First-principles data

hydroxylated monoclinic HfO2(-111), with 2.3 terminal OH and 2.3 bridging OH per nm², reaction O-AlMe2* + H2O → O-AlMe(OH)* + CH4 (co-reactant's ligand exchange; following O-H* + AlMe3 → O-AlMe2* + CH4; the grafted Al is bonded to one O and one OH of the surface), 1.31 nm² supercell by rev-vdW-DF2//r²SCAN+rVV10 (remark: r2SCAN+rVV10 missed its lab check on barriers; a higher saddle may lie on the way; the barrier may be largely the molecule's release from another site) → intrinsic activation energy (adsorbed state to transition state) 0.94 eV, barrier height measured from the separated reactants -0.34 eV, back-reaction barrier from the surface-bound products 2.11 eV
wurtzite ZnS with Cd on 50% of the cation sites, stress-free, one quasi-random Zn24Cd24S48 cell, lowest unconstrained path found for polarization reversal in 48 formula units by r²SCAN (remark: not checked against measurements) → ferroelectric switching barrier 71.1 meV per formula unit
hydroxylated α-Al2O3(0001) surface with 15.3 bridging OH groups per nm², Hf atom (in a molecule with no bond to the surface; bonded to 4 O) of intact adsorbed Hf(OtBu)4, surface concentration Γ = 0.73 nm⁻² by r²SCAN+rVV10 → d_min(Hf–O) 1.91 Å, longest Hf-O bond distance 1.94 Å, z − z(top heavy atom of the adsorbate-free surface) 4.8 Å
arsenic vacancy near the Al2O3/In0.5Ga0.5As(110) interface, 3.1 Å into the In0.5Ga0.5As from interface 1, the upper (110) face of In0.5Ga0.5As against Al2O3, at a site bonded to 2 Ga + 2 In, Fermi level at the VBM of In0.5Ga0.5As, against grey As by r²SCAN (remark: one site in one model; not checked against measurements) → ΔEf, charge state +3 2.42 eV, ΔEf, charge state +2 2.16 eV
SiO2 (amorphous, surface OH: 4.1 nm⁻²), band of the O-C stretch of CH3 bonded to O (mixed with the Si-O stretch of O bonded to Hf and Si; 2 modes per cell) at the reacting site after the step O-H* + O-Hf(OMe)3* → (O)2Hf(OMe)2* + MeOH (earlier: Hf(OMe)4 monomer binds at O-H and loses OMe as MeOH), cell area 1.5 nm² by rev-vdW-DF2 (remark: such values missed their lab check in r2SCAN+rVV10; one small patch, and a learned potential made the glass; the product may have lower forms) → intensity-weighted band center in the harmonic approximation 1074 1/cm
β-Si3N4(10-10) with 4.5 NH2 and 4.5 NH per nm², after replacing 1.5 NH2 per nm² by Cl, reaction NH2(surface) + 1/2 Cl2(g) → Cl(surface) + 1/2 N2(g) + H2(g), 1.32 nm² surface cell by rev-vdW-DF2//r²SCAN+rVV10 (remark: not checked against measurements) → mean differential reaction energy over the range from zero to this coverage -0.31 eV
monolayer GaInTe3 in the α-In2Se3 structure with atomic sequence Te–Ga–Te–In–Te from bottom to top, polar initial geometry, 4-coordinated metal lower and 6-coordinated metal upper, then relaxed by PBEsol with spin-orbit coupling (remark: not checked against measurements; rough, as the gap is nearly or fully closed) → VB edge position at Γ relative to E_vac on the upper side -5.097 eV, conduction band minimum at Γ relative to the top vacuum level -5.041 eV
cyclopentadiene adsorbed on Al/Ru-terminated RuAl(110) by rev-vdW-DF2 (remark: this method missed its lab check) → chemisorption or physisorption energy (negative if bound) -2.08 eV, formation energy (reference species: CH4(g), H2(g)) 3.92 eV